Calculated properties

Crystal & Space group & System & Functional & Remark & Result \\
\hline
HfSiC2 & P63mc & neutral H interstitial, under +0.8% of biaxial strain in the (0001) plane (on the ordered crystal's own axes), 32-atom cell, from the pure elements & r2SCAN meta-GGA & - & formation enthalpy 1.0 eV \\
Hf2CH & R-3m & N at the C position, on 1 of 7 sublattice sites & GGA-PBE & doubtful: it includes the strain energy of another functional's geometry & energy of substitution -1.6 eV \\